Task: estimate the DFT-r2SCAN result for In5Cu (#123).
Answer: hyperbolic window width 0.00 eV and average interband contribution to Im(ε) in the 800–2500 nm range 55